gas-phase protolysis RuCp2 + HBr → RuCpBr + CpH
functional: ωB97X-D3(BJ)
newly formed Ru–Br bond distance in product 1: 2.38 Å
Mayer bond index for the Ru-Br bond formed in the first product: 0.90
charge on Ru in the first product from Hirshfeld population analysis: 0.30 e
new H–C bond length in the second product: 1.11 Å
Mayer bond order of the new H-C bond in the second product: 0.92

a single Mg adatom at a B step (with a triangular microfacet) of Rh(111)
functional: transition-state theory on RPBE with PBEsol's prefactor
remark: the same calculation in r2SCAN+rVV10 missed its lab check on barriers; only a scale, as the barrier is under 3 kT
Γ_hop per path on the terrace at 100 °C: 2.3e+11 s⁻¹
Γ_hop per path on the terrace at 250 °C: 4.6e+11 s⁻¹
Γ_hop per path on the terrace at 400 °C: 6.8e+11 s⁻¹

wurtzite AlN (P63mc, #186), tungsten atom occupying an aluminum lattice site, q = +2, 1 unpaired spin
functional: HSE
remark: from a small supercell, whose images affect the defect strongly; the force constants are rough
minimum principal value of the onsite force-constant tensor Φ_ii of the tungsten atom: 26.4 eV/Å²
on-site IFC of W (intermediate axis): 36.0 eV/Å²
on-site force constant of W along the stiffest direction: 39.6 eV/Å²

(101)-oriented alpha-cristobalite SiO2 with 4.9 Q3 Si-OH surface sites per nm², band of the O-H stretch of OH bonded to Sn (one mode per cell) at the reacting site after the step Sn-O-H* + HfCl4 → Sn-O-HfCl3* + HCl (earlier: SnCl4 binds at O-H and loses Cl as HCl, then H2O replaces the grafted group's Cl with OH, releasing HCl (three times)), 1.6 nm² surface cell
functional: GGA-PBEsol
remark: not checked against measurements; the product may have lower forms
IR band intensity per simulation cell (electric field along the surface normal): 13 km/mol

amorphous In-Zn oxide (In:Zn = 2:1), O atom (bonded to 3 In and 1 Zn; 3.59 Å from the defect) at an O vacancy (charge +2; the missing O was bonded to 3 In; nearest metals In at 2.0 Å, In at 2.5 Å, In at 3.4 Å, In at 3.5 Å and In at 3.7 Å)
functional: HSE06 on r²SCAN geometries
remark: such values missed their lab check; a learned potential made the glass
NQCC C_Q for ¹⁷O: 2.40 MHz

(110) MgF2 surface, reaction MgI* + F* + HI(g) → MgI2* + HF(g) at a top Mg atom (originally bonded to 5 F), 1.58 nm² supercell
functional: rev-vdW-DF2//r²SCAN+rVV10
remark: not checked against measurements; a state may be metastable
reaction energy of ligand uptake: 1.37 eV

monoclinic ZrO2 (P21/c), Nb on Zr's site next to interstitial F, charge -2, spin 1, about C1 symmetry, nucleus: Zr with 7 O at 2.03 to 2.30 Å, 3.39 Å from the atom with the most spin
functional: r²SCAN on HSE06 geometries
Voronoi spin population of the atom: 0.011 electrons

aqueous cleavage of the Si-B bond of SiF3-BH3⁻ (a cluster model of boron-doped silicon) by F⁻, associative pathway, 3 additional explicit waters, etchant concentration 1 mol/L
functional: ωB97M-V/SMD//B3LYP-D4
remark: this method missed its lab check; continuum solvation is poor at so high a charge
ΔE_el(separated reactants → reactant complex): -19.1 kJ/mol
E_el(TS1) − E_el(separated reactants) for Si–O bond formation with H transfer: 35.7 kJ/mol
electronic energy of INT1 (adduct) relative to the isolated reactants: 17.2 kJ/mol
E_el(TS2, H transfer) − E_el(separated reactants): 72.9 kJ/mol
electronic energy of the second reaction intermediate (adduct) measured from the reactants at infinite separation: -51.2 kJ/mol
electronic energy of the third transition state relative to the separated reactants (Si-F forms and Si-B breaks): 2.1 kJ/mol

near-interface V_As plus F for Al2O3 on Ga-terminated GaAs(001), 1.7 Å into the GaAs from interface 1, its upper cation-terminated (001) face against Al2O3
functional: HISS
remark: one site in one model; the defect moves or rebonds away from this site; includes a wider rearrangement of the stack; its depth differs with its charge; not checked against measurements
energy released on binding a free F atom, with the defect in charge state 0 both before and after: 5.49 eV
energy released on binding a free F atom, with the defect in charge state -2 both before and after: 5.55 eV
BE w.r.t. free F atom (positive = bound, E_F at GaAs CB edge): 4.60 eV

amorphous oxide of Ga and Zn in the atomic ratio 1:5, O atom (bonded to 1 Ga and 3 Zn; 4.00 Å from the defect) at interstitial H (charge -1; as H on metal; nearest metals Zn at 1.7 Å, Zn at 1.7 Å, Zn at 2.2 Å, Zn at 2.8 Å and Zn at 3.4 Å)
functional: HSE06 on r²SCAN geometries
remark: such values missed their lab check; a learned potential made the glass; usually not the lowest form at this charge
NQCC C_Q for ¹⁷O: 1.71 MHz

a free-standing (100) film of 6 cation layers cut from rutile (P42/mnm) GeO2, 2×2 cell, with 5 H2O taken up on each face per 51 Å² cell
functional: r²SCAN+rVV10
remark: not checked against measurements; some molecules are loosely bound and turn easily; sensitive to the arrangement of H
absolute difference in E_vac between the top and bottom surfaces: 0.01 eV
shift in bulk-based ionization potential from the bare-slab value (averaged over both surfaces): -2.08 eV

near-interface O vacancy in Si4O5N2/Si(001), 4.7 Å into the amorphous Si4O5N2 from interface 1, total charge 0, reaction: among the atoms of Si-Si + HF, a step that breaks F-H and forms Si-H and Si-F
functional: r²SCAN + harmonic transition-state theory
remark: one path at one site in one model; a more direct path may be much lower; may include a change elsewhere in the stack; the products have a lower arrangement; only H's modes are counted, with one too many at the saddle; no tunnelling; not checked against measurements
KIE (k_H/k_D) of the reverse reaction at 125 °C: 0.8
KIE (k_H/k_D) of the reverse reaction at 400 °C: 0.9